cyclo-CH2CH2CH2CHCH2CH2CHCH adsorbed on the Al/Ir-terminated IrAl(110) surface; rev-vdW-DF2; shortest bond from adsorbate C to surface Ir: 2.20 Å; longest C-C bond length within the adsorbate: 1.54 Å
gas-phase dissociative ionization e⁻ + HfEtCl → HfEt⁺ (rearranged) + Cl + 2 e⁻; ωB97M-V//ωB97X-D3(BJ) (remark: not checked against measurements; the spin-orbit correction may lower a closed shell slightly too much; spin-contaminated); thermochemical threshold energy at 0 K: 11.53 eV